r2SCAN gives AuBi (space group Cmcm) a bulk modulus of 50 GPa.
r2SCAN gives Cs5AuI4 (space group I4/mmm) a lattice constant a of 5.456 Å, a lattice constant c of 38.45 Å, a density of 3.972 g/cm³ and a mean distance to the nearest neighbour of 3.800 Å.
HSE06 predicts that Ti3TaIn2 (space group P4/mmm) (at 2.5 GPa) has a volume of 18 Å³/atom.
PBEsol gives MgCo (space group P4/mmm) a density of states within about 0.2 eV of the Fermi level of 1.595 states/eV per atom, a mean Fermi velocity of 2.190 10⁵ m/s, a spin polarisation near the Fermi level of -80.72 % and a largest spin moment on one atom of 1.072 μB.
LDA gives MgPtSi (space group P4/nmm) (remark: without LO-TO splitting) a top optical phonon of 367 cm-1.
r2SCAN+rVV10 predicts that PbMnBr2I2 (space group C2/m) (remark: doubtful) has a hole mass (harmonic mean over directions) of 0.613 m_e.
r2SCAN predicts that TaN (space group P63/mmc) has a computed band gap of 0.0 eV. Experiment gives TaN (ε, hexagonal B35) a band gap of 0 eV (a metal, no gap).
r2SCAN gives CsHO (space group Cmc21) (-3% biaxial strain in the (001) plane) a static permittivity of 11.
PBEsol gives beta-Ga2O3 (-2.4% uniaxial strain along [100]) a lowest optical phonon at the zone centre (negative if imaginary) of 104.8 cm⁻¹, a mean lattice thermal conductivity at 300 K of 15.45 W/(m K) and a mean lattice thermal conductivity at 300 K with a single isotope of each element of 15.59 W/(m K). In experiments on unstrained Ga2O3 (β, C2/m), the thermal conductivity is 21 W/(m K).
vdW-DF-cx predicts that ScHfAl4 (space group F-43m) has a computed band gap of 0.0 eV.
r2SCAN predicts that TiNb2MoN4 (space group P3m1) has an elastic constant C33 of 769.3 GPa, an elastic constant C44 of 218.1 GPa, a Poisson's ratio (Hill average) of 0.232, a longitudinal speed of sound in a polycrystal of 8.821 km/s, a transverse speed of sound in a polycrystal of 5.208 km/s and an elastic Debye temperature of 788.2 K.
PBEsol+D3(BJ) predicts that RbAg2CuS2 (space group I4/mmm) has a computed band gap of 0.2 eV.
r2SCAN predicts that Hf2CrN (space group Immm) (remark: doubtful: the run may have ended in a false, metastable or unconverged electronic or spin state) has a lowest optical phonon at the zone centre (negative if imaginary) of 127.9 cm⁻¹.
vdW-DF-cx predicts that ordered Cd0.25Zn0.75S0.75Se0.25 (space group R3m) (+1.5% shear strain between [0001] and [11-20]) has a computed smallest direct gap of 1.325 eV.
PET-OMAD-S (machine-learned potential) gives B4P2AsSb (space group Pmm2) a volume of 13 Å³/atom.
PBE0 gives Na4AuIBrCl (space group P2/m) (-1.6% uniaxial strain along [001]) a computed smallest direct gap of 3.550 eV.